Calculated properties

Compound, Symmetry, System, Functional, Remark, Result
Ti₅Ni₃, "P4/mmm, No. 123", "(110) surface, d_slab = 10.5 Å", r2SCAN, -, average distance from each atom to its closest neighbor 2.475 Å; z_max − z_min of the slab's atomic positions 8.765 Å; minimum nearest-neighbour distance 2.401 Å
Cs₃Li₃As₂, "R3̄m, No. 166", "neutral Cs vacancy (V(Cs)) (18-fold site), periodic cell with 32 atoms", PBEsol, "doubtful: the moment doesn't fit the electron count, so bands are partly filled on this k-mesh", theoretical largest eigenvalue gap in the neighborhood of the Fermi level 1.106 eV; theoretical gap between the highest occupied and lowest unoccupied levels 0.000 eV
SnSi₅C₂Ge₄, "P1, No. 1", "neutral C vacancy (V(C)) (next to 3 Si and 1 Sn), supercell size: 24 atoms, reference: pure elements", PET-OMat-S (machine-learned potential), -, defect formation enthalpy ΔHf -1.60 eV
GaBPSb, Cm, "Se substituting for P (next to 1 B), 1 in 6", r2SCAN, -, energy of substitution 1.14 eV
Pb₃SnSe₄, "P4/mmm, No. 123", -, PBEsol, -, formation energy per atom -0.51 eV per atom
Zr₄NO, "I4₁md, No. 109", -, r2SCAN, doubtful: it includes the strain energy of another functional's geometry, formation energy per atom -1.69 eV per atom
Nb₃WMo₂, -, "thin film exposing the (010) face, ~8 Å thick ({100} of the parent tetragonal lattice)", PBEsol, -, a-axis length 6.390 Å; unit-cell parameter b 10.15 Å; average distance from each atom to its closest neighbor 2.602 Å; thickness d from the bottommost to the topmost atom 6.394 Å
Ag₈Cu, "P3̄1m, No. 162", -, PBEsol, without LO-TO splitting, highest Γ-point phonon frequency 175 cm⁻¹
V₃SiC, "Cmcm, No. 63", "(110) surface, d_slab = 5.8 Å", PET-MAD-S 1.6 (machine-learned potential), -, surface formation energy 2.99 J/m2
Ba2CoB2O6, C2/m, "(100) surface, 8.3 Å film", HSE06, not the ground state, net magnetization 0.27 Bohr magnetons per atom
Hf₂S₃Te, -, freestanding sheet, r2SCAN, -, ionisation energy 5.27 eV
Y₅AuTe₄, -, "thin film exposing the (001) face, thickness: approx. 9 Å, indexing: ordered cell, substitution: Gd for outermost Y", PBEsol, -, average distance from each atom to its closest neighbor 2.929 Å; thickness d from the bottommost to the topmost atom 6.479 Å; distance from a substituent to the closest unsubstituted atom of the slab 2.750 Å
Ta2W, P-3m1, "(0001) surface, 8.5 Å film", HISS, -, electron work function 3.82 eV
CoNi₂Cu₂, "P3̄m1, No. 164", "Pd-on-Co substitution (Pd(Co)), 1 out of 7", HSE06, doubtful: the cell isn't fully relaxed, energy of substitution -3.09 eV
Ti₃Te, "Pm3̄m, No. 221", -, mBEEF, -, theoretical electronic band gap 0.00 eV
NaIBr₂, "P6₃/mmc, No. 194", "(112̄0) surface, d_slab = 6.9 Å", LDA, -, theoretical minimum direct band gap 1.256 eV